Simulation summary

Task: estimate the r2SCAN+rVV10 result for one Pd atom on free-standing monolayer h-BN with a single N vacancy (where it lands from above).
Answer: Bader charge of Pd -0.81 e, Hirshfeld magnetic moment of Pd 0.54 Bohr magnetons, spin moment of the whole cell (N↑ − N↓) 1 Bohr magnetons and minimum Pd–B distance 2.01 Å